Calculated properties

TiVAl (space group P6₃/mmc) by DFT-r2SCAN => formation energy -0.3 eV atom⁻¹
LaNiPtGa₂ (space group P4/nmm) by DFT-r2SCAN => La-site Vzz 1.93 ×10²¹ V/m², EFG asymmetry parameter η at the La site 0.00, La quadrupolar coupling constant CQ (absolute value) 9.60 MHz, highest zero-field quadrupole resonance frequency of the La nuclei 2.06 MHz, Ni-site Vzz -2.07 ×10²¹ V/m², EFG asymmetry parameter η at the Ni site 0.00